{"formula": "keutschite (AgCu2AsS4)", "xc": "HSE06", "formation energy [eV/atom]": -0.3}
{"formula": "hexagonal LiBC", "sg": "P6_3/mmc, hexagonal", "xc": "r2SCAN", "formation energy [eV/atom]": -0.4}
{"formula": "Cu16In8Al7SbSe16S16", "sg": "P1", "case": "no spin", "xc": "r2SCANh", "formation energy [eV/atom]": -0.7}
{"formula": "triclinic Ta7Nb8PbC16", "sg": "P-1, triclinic", "xc": "r2SCAN", "formation energy [eV/atom]": -0.4}
{"formula": "triclinic AgZr7O16", "sg": "P1, triclinic", "xc": "r2SCAN", "formation energy [eV/atom]": -3.2}
{"formula": "rhombohedral Sc3PdCu8", "sg": "R-3m, rhombohedral", "xc": "r2SCAN", "formation energy [eV/atom]": -0.3}
{"formula": "monoclinic Sr2Ca2P3", "sg": "C2/m, monoclinic", "xc": "r2SCAN+rVV10", "formation energy [eV/atom]": -1.3}
{"formula": "MnP-type CrP", "case": "without spin polarization", "xc": "r2SCAN", "formation energy [eV/atom]": -0.4, "lab value": "CrP (Pnma): formation enthalpy = -106.7 kJ/mol (298 K)"}
{"formula": "trigonal Bi4As2S3", "sg": "P-3m1, trigonal", "xc": "r2SCAN+rVV10", "formation energy [eV/atom]": -0.2}
{"formula": "Mg2Si2AsP3", "sg": "C2", "xc": "HSE06", "formation energy [eV/atom]": -0.5}
{"formula": "tetragonal Eu4H9", "sg": "I4/mmm, tetragonal", "xc": "r2SCAN", "formation energy [eV/atom]": -0.6}
{"formula": "ZrZn3", "sg": "P63/mmc", "xc": "r2SCAN", "formation energy [eV/atom]": -0.3}
{"formula": "monoclinic LaGeS3", "sg": "P2_1/c, monoclinic", "xc": "r2SCAN+rVV10", "formation energy [eV/atom]": -1.5}
{"formula": "hexagonal MnPd5", "sg": "P-62m, hexagonal", "xc": "r2SCAN", "formation energy [eV/atom]": -0.2}
{"formula": "y-Y2Si2O7", "xc": "r2SCAN+rVV10", "formation energy [eV/atom]": -3.5}
{"formula": "triclinic In31TcTe16S32", "sg": "P1, triclinic", "xc": "r2SCAN+rVV10", "formation energy [eV/atom]": -0.6}
{"formula": "cubic Nb3Bi", "sg": "Pm-3n, cubic", "xc": "r2SCAN", "formation energy [eV/atom]": 0.0}
{"formula": "hexagonal PrPd3Au2", "sg": "P6/mmm, hexagonal", "xc": "r2SCAN", "formation energy [eV/atom]": -0.6}
{"formula": "rhombohedral Y6SbO12", "sg": "R-3, rhombohedral", "xc": "r2SCAN", "formation energy [eV/atom]": -3.4}
{"formula": "HgSnS3", "sg": "Cc", "xc": "r2SCAN", "formation energy [eV/atom]": -0.3}
{"formula": "monoclinic Na2TeO3", "sg": "P2_1/c, monoclinic", "xc": "HSE06", "formation energy [eV/atom]": -1.5, "lab value": "formation enthalpy = -1003 kJ/mol"}
{"formula": "hexagonal LiSiB", "sg": "P6_3mc, hexagonal", "xc": "HSE06", "formation energy [eV/atom]": -0.1}
{"formula": "Sr3W2N6", "sg": "I4/mmm", "xc": "r2SCAN+rVV10", "formation energy [eV/atom]": -1.1}
{"formula": "trigonal Ag8Al7MoO16", "sg": "P-3m1, trigonal", "xc": "r2SCAN", "formation energy [eV/atom]": -2.0}